DFT results

Crystal & Space group & System & Functional & Remark & Result \\
\hline
rhombohedral Nb₂Mn₃Be intermetallic & R3̄m & double counting: fixed, bands: pbesol, kelvin: 600 & PBEsol+DMFT at 600 K with a fixed double counting & - & magnetic-ion character at the poorer band edge in DMFT, set to 0 if gapless or if a wide band determines the gap 0.00 % \\
Pd2Ir2S5 & P1 & - & r2SCAN+rVV10 & the magnetic order is undecided & maximum magnetic moment on an individual atom 0.33 Bohr magnetons; saturation magnetization 0.00 T; spin polarization ratio at the Fermi energy (absolute value) 6 %; FM stabilisation energy against the most favourable competing order -4 meV per magnetic atom \\